Q: What does r2SCAN+rVV10 give for one CO2 molecule in organosilicate glass (SiCOH) with 25% of its bridges as Si-CH₂-Si (Si₃₂C₁₆O₄₈H₃₂ model) (at one cell's bottleneck, in a ring of 8 Si, 2 C and 6 O atoms, centred 1.58 Å from the nearest atom of the undisturbed glass, closest contact O to H 2.32 Å, at the transition state) (remark: the glass is a bond-switching model)?
A: The QTAIM charge of the molecule is -0.03 e, the largest bond distance within the molecule is 1.172 Å, the displacement of the most displaced atom of the amorphous host is 1.40 Å and the energy cost of deforming the glass is 0.47 eV.

Task: estimate the r2SCAN+rVV10 result for one HCl molecule in amorphous porous organosilicate (SiCOH) with a 2:3 molar ratio of methyl groups to silicon (Si₂₇C₁₈O₄₅H₅₄ structural model) (at rest in the deepest energy well of a single cell, centered 2.74 Å from the closest atom of the undisturbed matrix, with a closest contact of 1.79 Å between H and O) (remark: the glass is a bond-switching model).
Answer: QTAIM charge of the molecule -0.03 e, intramolecular bond distance 1.312 Å, displacement of the most displaced atom of the amorphous host 0.26 Å and energy cost of deforming the glass 0.05 eV

Q: What does r2SCAN+rVV10 give for one CO2 molecule in PSG with a 1:8 P:Si atomic ratio (modeled as Si₃₂P₄O₇₄) (at the transition state in one cell's bottleneck window, ringed by 8 silicon, 2 phosphorus and 10 oxygen atoms, centered 2.21 Å from the nearest atom of the unperturbed matrix, closest approach 2.60 Å between carbon and oxygen) (remark: the glass is a bond-switching model)?
A: The QTAIM charge of the molecule is -0.03 e, the largest bond distance within the molecule is 1.170 Å, the displacement of the most displaced atom of the amorphous host is 1.00 Å and the energy cost of deforming the glass is 0.60 eV.

Task: estimate the r2SCAN+rVV10 result for one triplet O2 molecule in a-SiN:H with 20 at.% H (Si₄₄N₆₂H₂₆ model) (at rest in the deepest energy well of a single cell, centered 2.13 Å from the closest atom of the undisturbed matrix, with a closest contact of 2.15 Å between O and H) (remark: the glass is a bond-switching model; the search can miss sites where the gas takes an electron or reacts).
Answer: QTAIM charge of the molecule -0.09 e, spin population on the molecule normalised to that of the free molecule 0.97, intramolecular bond distance 1.229 Å, displacement of the most displaced atom of the amorphous host 0.18 Å and energy cost of deforming the glass 0.07 eV

Task: estimate the r2SCAN+rVV10 result for one HCl molecule in hydrogen-free silicon oxycarbide glass with 9 atomic percent carbon (simulated as Si₄₂C₁₀O₆₄) (at the transition state in one cell's bottleneck window, ringed by 8 silicon, 2 carbon and 6 oxygen atoms, centered 1.79 Å from the nearest atom of the unperturbed matrix, closest approach 1.58 Å between hydrogen and oxygen) (remark: the glass is a bond-switching model; for the intact gas, which may also react with the glass).
Answer: QTAIM charge of the molecule -0.02 e, intramolecular bond distance 1.333 Å, displacement of the most displaced atom of the amorphous host 0.80 Å and energy cost of deforming the glass 2.65 eV

Q: What does r2SCAN+rVV10 give for one NO molecule in amorphous SiCN:H dielectric whose H atomic fraction is 39% (represented by Si₃₆N₂₂C₂₈H₅₄) (at rest in the deepest energy well of a single cell, centered 2.64 Å from the closest atom of the undisturbed matrix, with a closest contact of 2.39 Å between N and H) (remark: the glass is a bond-switching model; the search can miss sites where the gas takes an electron or reacts)?
A: The QTAIM charge of the molecule is -0.04 e, the spin population on the molecule normalised to that of the free molecule is 0.99, the intramolecular bond distance is 1.168 Å, the displacement of the most displaced atom of the amorphous host is 0.06 Å and the energy cost of deforming the glass is 0.00 eV.

Task: estimate the r2SCAN+rVV10 result for one triplet O2 molecule in a-Si:H with C_H = 10 at.% (simulation cell: H₁₂Si₁₀₈) (saddle point at a single cell's diffusion bottleneck, whose center is 1.32 Å from the closest atom of the guest-free glass, closest contact d(O–H) = 2.11 Å) (remark: a learned potential made the glass; the search can miss sites where the gas takes an electron or reacts; for the intact gas, which may also react with the glass; the gas reacts beyond the saddle; another electronic state may be lower).
Answer: QTAIM charge of the molecule -0.27 e, spin population on the molecule normalised to that of the free molecule 0.85, intramolecular bond distance 1.250 Å, displacement of the most displaced atom of the amorphous host 0.83 Å and energy cost of deforming the glass 0.66 eV

Task: estimate the r2SCAN+rVV10 result for one triplet O2 molecule in H-containing amorphous SiBCN (8 at.% H, simulated as Si₂₈B₂₄N₅₄C₈H₁₀) (at rest in the deepest energy well of a single cell, centered 3 Å from the closest atom of the undisturbed matrix, with a closest contact of 2.60 Å between O and H) (remark: the glass is a bond-switching model; the search can miss sites where the gas takes an electron or reacts).
Answer: QTAIM charge of the molecule -0.05 e, spin population on the molecule normalised to that of the free molecule 0.98, intramolecular bond distance 1.226 Å, displacement of the most displaced atom of the amorphous host 0.02 Å and energy cost of deforming the glass 0.00 eV

Task: estimate the r2SCAN+rVV10 result for one NH3 molecule in hydrogenated amorphous silicon carbide (SiC:H) with 42% H (modelled as Si40C44H60) (at one cell's bottleneck, centred 1.47 Å from the nearest atom of the undisturbed glass, closest contact H to H 1.69 Å, at the transition state) (remark: the glass is a bond-switching model; a lower path may be missing).
Answer: QTAIM charge of the molecule 0.00 e, largest bond distance within the molecule 1.022 Å, displacement of the most displaced atom of the amorphous host 1.28 Å and energy cost of deforming the glass 0.46 eV

Q: What does r2SCAN+rVV10 give for one HF molecule in hydrogenated amorphous silicon carbonitride (SiCN:H) with 21% H (modelled as Si46N32C26H28) (at one cell's bottleneck, in a ring of 9 Si, 4 C and 5 N atoms, centred 1.35 Å from the nearest atom of the undisturbed glass, closest contact H to H 1.80 Å, at the transition state) (remark: the glass is a bond-switching model; for the intact gas, which may also react with the glass)?
A: The QTAIM charge of the molecule is -0.07 e, the intramolecular bond distance is 0.959 Å, the displacement of the most displaced atom of the amorphous host is 0.85 Å and the energy cost of deforming the glass is 0.52 eV.

Q: What does r2SCAN+rVV10 give for one H2 molecule in H-containing amorphous SiOCN (11 at.% H, simulated as Si₄₀O₄₀N₁₈C₁₀H₁₄) (solute at rest in its lowest-energy site in one amorphous cell, centred 2.45 Å from the nearest atom of the solute-free host, minimum solute–host separation r(H–H) = 2.42 Å) (remark: the glass is a bond-switching model)?
A: The QTAIM charge of the molecule is 0.00 e, the intramolecular bond distance is 0.747 Å, the displacement of the most displaced atom of the amorphous host is 0.02 Å and the energy cost of deforming the glass is 0.00 eV.

Q: What does r2SCAN+rVV10 give for one H2O molecule in BPSG (Si₂₈B₆P₄O₇₅ model, Si:B:P = 14:3:2) (saddle point at one cell's bottleneck, ring of 6 Si + 1 B + 1 P + 8 O, center 2.13 Å from the closest atom of the pristine glass, closest contact d(H–O) = 1.77 Å) (remark: the glass is a bond-switching model; a lower path may be missing)?
A: The QTAIM charge of the molecule is 0.01 e, the largest bond distance within the molecule is 0.980 Å, the displacement of the most displaced atom of the amorphous host is 0.40 Å and the energy cost of deforming the glass is 0.87 eV.

Q: What does r2SCAN+rVV10 give for one H2O molecule in non-crystalline SiO₂ (at rest in the deepest energy well of a single cell, centered 2.82 Å from the closest atom of the undisturbed matrix, with a closest contact of 2.39 Å between H and O) (remark: a learned potential made the glass)?
A: The QTAIM charge of the molecule is 0.00 e, the largest bond distance within the molecule is 0.969 Å, the displacement of the most displaced atom of the amorphous host is 0.31 Å and the energy cost of deforming the glass is 0.05 eV.

Task: estimate the r2SCAN+rVV10 result for one H2O molecule in non-crystalline HfO₂ (at rest in the deepest energy well of a single cell, centered 2.1 Å from the closest atom of the undisturbed matrix, with a closest contact of 1.33 Å between H and O) (remark: a learned potential made the glass; for the intact gas, which may also react with the glass).
Answer: QTAIM charge of the molecule -0.03 e, largest bond distance within the molecule 1.057 Å, displacement of the most displaced atom of the amorphous host 0.44 Å and energy cost of deforming the glass 0.81 eV

Task: estimate the r2SCAN+rVV10 result for one HF molecule in amorphous SiO₂ containing one OH for every six silicon atoms (simulated as Si₃₆O₇₅H₆) (at the TS, bottleneck of one cell, ring = 9 Si + 9 O, d(bottleneck center–nearest atom) = 2.17 Å in the unperturbed host, guest–host d_min = 1.73 Å for H···O) (remark: the glass is a bond-switching model).
Answer: QTAIM charge of the molecule -0.03 e, intramolecular bond distance 0.945 Å, displacement of the most displaced atom of the amorphous host 0.57 Å and energy cost of deforming the glass 0.21 eV

Q: What does r2SCAN+rVV10 give for one CH4 molecule in organosilicate glass (SiCOH) with CH3/Si = 1 (Si₂₂C₂₂O₃₃H₆₆ model) (in one cell's bottleneck (nearest atom of the empty glass 2.01 Å from its center), at the TS, where the tightest contact is H···H at 2.11 Å) (remark: the glass is a bond-switching model; what the saddle joins is unconfirmed; a lower path may be missing; the top is approximate, as no saddle converged)?
A: The QTAIM charge of the molecule is 0.00 e, the largest bond distance within the molecule is 1.092 Å, the displacement of the most displaced atom of the amorphous host is 2.16 Å, the energy cost of deforming the glass is 0.18 eV and the residual E_strain (gas removed) is 0.09 eV.